DFT results

Calculations on the reaction [C8H18O3P]H* + Ru(EtCp)2 → [C8H18O3P]Ru(EtCp)* + EtCpH (Ru(EtCp)2 = bis(ethylcyclopentadienyl)ruthenium) at a full inhibitor layer of octylphosphonic acid (bound by OctPO3H2 → PC8H18O3* + ½ H2; 5.7 per nm²), less one molecule per cell, on bare Ru(0001) (1.57 nm² cell) with optB88-vdW//r2SCAN+rVV10 (remark: not checked against measurements; a product has no bond to the surface, and might desorb; the reference layer relaxed to a lower form) yield a final-state energy with products adsorbed, relative to reactants at infinite separation of 1.81 eV.
Calculations on the reaction O-H* + InMe3 → O-InMe2* + CH4 (InMe3 = trimethylindium) at a full inhibitor layer of aniline (bound by aniline + OH* → C6H6N* + H2O; 4.2 per nm²), less one molecule per cell, on amorphous HfO2 surface with an OH density of 6.7 nm⁻² (A = 1.19 nm² per cell) with r2SCAN+rVV10 (remark: one patch of a glass that a learned potential made) yield a dTS(H–C), reacting atoms of 1.45 Å, a dTS(In–O), reacting atoms of 2.30 Å, a dTS(O–H), reacting atoms of 1.19 Å and a dTS(In–C), reacting atoms of 2.38 Å.
Calculations on the reaction CoCp2 → Co(C5H5)* + C5H5* (CoCp2 = bis(cyclopentadienyl)cobalt) on clean TiN (100) facet (A = 1.16 nm² per cell) with r2SCAN+rVV10 (remark: not checked against measurements; a structure isn't fully relaxed) yield a reaction energy from the separated reactants to the adsorbed products, with the surface annealed of -2.70 eV.
With transition-state theory on HSE06-D3(BJ)//r2SCAN+rVV10, we obtain for the reaction O-H* + Ru(tmm)(CO)3 → O-Ru(CO)3(tmm·H)* (Ru(tmm)(CO)3 = tricarbonyl(trimethylenemethane)ruthenium) at a full inhibitor layer of phenylphosphonic acid (bound by PhPO3H2 + OH* → PC6H6O3* + H2O; 3.4 per nm²), less one molecule per cell, on amorphous SiO2 surface with an OH density of 4.1 nm⁻² (1.45 nm² periodic slab, gas held at 10 Pa) (remark: not checked against measurements; one patch of a glass that a learned potential made; the product can fall back, so it assumes a further step that takes 1 s; the slab has a lower form; with estimated vibrations) a lg(r_net / s⁻¹) per site, competing pathways excluded, T = 150 °C of -16.1, a lg(r_net / s⁻¹) per site, competing pathways excluded, T = 250 °C of -15.7 and a lg(r_net / s⁻¹) per site, competing pathways excluded, T = 350 °C of -15.5.